Formula	Space group	Functional	Remark	Result
Cu3Au-type Pt3Mn	-	r2SCAN	-	bulk modulus B 229 GPa
Lu2GeO5	#15	r2SCAN	-	⟨V_Bader⟩(Lu) 12.3 Å3; ⟨V_Bader⟩(Ge) 7.8 Å3; ⟨V_Bader⟩(O) 15.1 Å3
Dy3CuSiSe7	P63	r2SCAN	-	⟨V_Bader⟩(Dy) 16.6 Å3; ⟨V_Bader⟩(Cu) 14.1 Å3; ⟨V_Bader⟩(Si) 7.8 Å3; ⟨V_Bader⟩(Se) 29.1 Å3
Rh9VTi2	#123	r2SCAN	metallic, and in good metals electrons carry most of the heat	K/μ 1.73; longitudinal elastic wave velocity (v_l) 6.54 km/s; transverse sound velocity 3.73 km/s; mean sound velocity v_m 4.15 km/s; T_Debye 515 K; minimum lattice contribution to the thermal conductivity 1.4 W/(m K)
MoTlO2F3	#74	r2SCAN+rVV10	-	2p-projected electron count per O site in the occupied bands 4.5; DOS-weighted average of E − E_VBM over occupied O 2p states -2.10 eV; 2p-projected electron count per F site in the occupied bands 5.5; DOS-weighted average of E − E_VBM over occupied F 2p states -3.26 eV
CrAlO4	#65	r2SCAN+U	-	N_3p(E_F) of Al in states/(eV·Al atom) 0.030; N_3d(E_F) of Cr in states/(eV·Cr atom) 0.58; N_2p(E_F) of O in states/(eV·O atom) 0.12
Y2CrC2	C2/m	r2SCAN	-	second-order elastic constant C46 -9.6 GPa
La2MoO10Se2	#2	r2SCAN shifted to the HSE06 gap	-	energy at which direct absorption first reaches 1 per micrometre 4.94 eV; calculated absorption onset energy minus bandgap 0.35 eV; energy at which direct absorption first reaches 10 per micrometre 5.48 eV; 589 nm absorption coefficient due to k-conserving transitions 0.00 per μm; ideal PCE at 0.5 μm absorber thickness (direct transitions only) 0.0 %
lithium silicofluoride (Li2SiF6)	#136	r2SCAN	-	ΔE(VB1–VB2) 0.04 eV
RbMgRuBr6	P312	r2SCAN+rVV10	-	average electron effective mass 4.30 mₑ
Nb2InS4	#44	r2SCAN	-	5s-projected electron count per In site in the occupied bands 1.7; barycentre of the filled part of the In 5s band referenced to the Fermi energy -3.40 eV; 5p-projected electron count per In site in the occupied bands 1.1; 4d-projected electron count per Nb site in the occupied bands 4.1; 3p-projected electron count per S site in the occupied bands 4.4; barycentre of the filled part of the S 3p band referenced to the Fermi energy -3.48 eV
Ga2Cu4Sc3	#164	r2SCAN	-	mean atomic volume 15.3 Å³ per atom
SrCuAuSn2	I-4m2	r2SCAN	-	mean atomic volume 24.1 Å³ per atom
K3LaY2Te6	C2/m	r2SCAN+rVV10 shifted to the HSE06 gap	-	zero-frequency electronic refractive index 2.46; ε_inf 6.04; real refractive index (589 nm) 2.74; Δn (long-wavelength limit) 0.157; 589 nm birefringence 0.273; energy at which direct absorption first reaches 1 per micrometre 2.82 eV
CuPtIrHf	#47	r2SCAN	-	3d-projected electron count per Cu site in the occupied bands 9.7; barycentre of the filled part of the Cu 3d band referenced to the Fermi energy -3.47 eV
Ag3Fr3As2	#166	r2SCAN+rVV10	-	electron density-of-states effective mass 0.84 mₑ; conduction-band effective DOS at room temperature 1.9e+19 cm⁻³; CB1–CB2 separation 0.20 eV; m_h* 1.3 mₑ; density of states effective mass of holes 4.0 mₑ; effective density of states in the valence band at room temperature 2e+20 cm⁻³